Calculated properties

Within r2SCAN, against HSE06's band edges, F(i) in orthorhombic O4SnZr (space group #65) is found to have a defect's donor level, below the conduction-band bottom of 1.98 eV, a defect's deepest level, from the nearer band edge of 1.92 eV and a defect's acceptor level, above the valence-band top of 1.92 eV.
Mg(i) in cubic O8SnZr3 (space group #215) was studied in r2SCAN, against HSE06's band edges, where its defect's donor level, below the conduction-band bottom equals 1.24 eV, its defect's acceptor level, above the valence-band top equals 4.53 eV and its defect's deepest level, from the nearer band edge equals 1.24 eV.
Within r2SCAN, against HSE06's band edges, C(i) in trigonal Ca3Cu2Mg2P4 (space group #164) is found to have a defect's donor level, below the conduction-band bottom of 0.96 eV and a defect's acceptor level, above the valence-band top of 0.27 eV.
Li(i) in cubic GaIn3Sb4 (space group #215) was studied in a hydrogen-like model (on r2SCAN+rVV10's band mass) (remark: a hydrogen-like estimate), where its defect's donor level, below the conduction-band bottom equals 0.00 eV and its defect's deepest level, from the nearer band edge equals 0.00 eV.
Within r2SCAN, against HSE06's band edges, Sn(Sb) in cubic Pt3Sb4Zr3 (space group #220) is found to have a defect's donor level, below the conduction-band bottom of 0.79 eV, a defect's deepest level, from the nearer band edge of 0.30 eV, a defect's acceptor level, above the valence-band top of 0.30 eV, a defect's classical barrier to capture of 1.43 eV and a peak energy of the acceptor's emission of 0.81 eV.
Within r2SCAN, against HSE06's band edges, C(N) in monoclinic Al3InN4 (space group #8) is found to have a defect's donor level, below the conduction-band bottom of 2.72 eV, a defect's deepest level, from the nearer band edge of 1.67 eV and a dopant acceptor level above the valence-band top of 1.84 eV.
Ge(Al) in orthorhombic Al2O5Sr2 (space group #46) was studied in r2SCAN, against HSE06's band edges, where its defect's donor level, below the conduction-band bottom equals 1.66 eV, its defect's acceptor level, above the valence-band top equals 2.91 eV and its defect's deepest level, from the nearer band edge equals 1.66 eV.
Co on In's site in zinc-blende InP (space group F-43m) was studied in r2SCAN, against HSE06's band edges, where its defect's donor level, below the conduction-band bottom equals 1.30 eV, its defect's acceptor level, above the valence-band top equals 0.19 eV and its defect's deepest level, from the nearer band edge equals 0.19 eV.
Within r2SCAN, against HSE06's band edges, Fe on Al's site in Sr12Al14O33 (space group I-4) is found to have a defect's donor level, below the conduction-band bottom of 2.01 eV, a defect's acceptor level, above the valence-band top of 2.74 eV and a defect's deepest level, from the nearer band edge of 0.83 eV.
Fe(i) in orthorhombic GaLa3O6 (space group #36) was studied in r2SCAN, against HSE06's band edges, where its defect's donor level, below the conduction-band bottom equals 1.86 eV, its defect's acceptor level, above the valence-band top equals 3.62 eV and its defect's deepest level, from the nearer band edge equals 2.22 eV.
Within a hydrogen-like model (on r2SCAN's band mass), interstitial Cu in SrNb8O14 (space group Pbam) (remark: a hydrogen-like estimate) is found to have a defect's donor level, below the conduction-band bottom of 0.03 eV and a defect's deepest level, from the nearer band edge of 0.03 eV.
Ca(Sc) in triclinic Nb3O24Sc11 (space group #1) was studied in r2SCAN, against HSE06's band edges, where its defect's donor level, below the conduction-band bottom equals 4.06 eV, its defect's acceptor level, above the valence-band top equals 0.91 eV and its defect's deepest level, from the nearer band edge equals 0.91 eV.
Within r2SCAN, against HSE06's band edges, K(i) in triclinic hafnium titanate (space group #2) is found to have a defect's donor level, below the conduction-band bottom of 1.09 eV and a defect's deepest level, from the nearer band edge of 1.09 eV.
Within r2SCAN, against HSE06's band edges, Ga(Ti) in tetragonal O10Sr4Ti3 (space group #139) is found to have a defect's donor level, below the conduction-band bottom of 3.02 eV, a defect's acceptor level, above the valence-band top of 0.47 eV and a defect's deepest level, from the nearer band edge of 0.47 eV.
Within r2SCAN+rVV10, against HSE06's band edges, Ta on Se's site in Au2(SeO3)2(SeO4) (space group Cmc21) is found to have a defect's donor level, below the conduction-band bottom of 0.70 eV and a defect's deepest level, from the nearer band edge of 0.70 eV.
Within r2SCAN+rVV10, against HSE06's band edges, Ni(i) in rhombohedral aluminium monosulfide (space group #160) is found to have a defect's donor level, below the conduction-band bottom of 1.25 eV and a defect's deepest level, from the nearer band edge of 0.96 eV.
Within r2SCAN, against HSE06's band edges, Zn(i) in tetragonal Ge3Si (space group #115) is found to have a defect's donor level, below the conduction-band bottom of 0.72 eV and a defect's deepest level, from the nearer band edge of 0.19 eV.
Within r2SCAN+rVV10, against HSE06's band edges, Cl(i) in tetragonal CdSb4Sn2Zn (space group #82) is found to have a defect's donor level, below the conduction-band bottom of 0.06 eV, a defect's acceptor level, above the valence-band top of 0.29 eV and a defect's deepest level, from the nearer band edge of 0.06 eV.
Within r2SCAN, against HSE06's band edges, Zr(Nb) in wolframite-type scandium orthoniobate (space group #13) is found to have a defect's donor level, below the conduction-band bottom of 4.29 eV, a defect's acceptor level, above the valence-band top of 0.93 eV and a defect's deepest level, from the nearer band edge of 0.93 eV.
Sc(Ca) in orthorhombic inverse perovskite Ca3GeO (space group #62) was studied in r2SCAN, against HSE06's band edges, where its defect's donor level, below the conduction-band bottom equals 0.06 eV and its defect's deepest level, from the nearer band edge equals 0.06 eV.
Ca(i) in ν-dysprosium orthoborate (space group #2) was studied in r2SCAN, against HSE06's band edges (remark: 4f levels left out), where its defect's donor level, below the conduction-band bottom equals 1.57 eV and its defect's deepest level, from the nearer band edge equals 1.57 eV.
Ge(Se) in trigonal CdMg4Se5 (space group #156) was studied in r2SCAN+rVV10, against HSE06's band edges, where its defect's donor level, below the conduction-band bottom equals 1.59 eV, its defect's acceptor level, above the valence-band top equals 1.26 eV, its defect's deepest level, from the nearer band edge equals 1.26 eV, its peak of the defect's emission equals 0.00 eV and its defect's classical barrier to capture equals 0.00 eV.
Zn(i) in baddeleyite-type tantalum oxide nitride was studied in r2SCAN, against HSE06's band edges, where its defect's donor level, below the conduction-band bottom equals 0.24 eV and its defect's deepest level, from the nearer band edge equals 0.25 eV.
Within r2SCAN, against HSE06's band edges, Mn(Zn) in α-zinc pyrovanadate (space group #15) is found to have a defect's donor level, below the conduction-band bottom of 1.69 eV and a defect's deepest level, from the nearer band edge of 1.69 eV.